With r2SCAN, we obtain for silver palladium platinum oxide (AgPdPt2O6) (Cmmm, No. 65) a real part ε_1 of the complex permittivity for 633 nm light of 13 and an ε″(633 nm) of 9.3.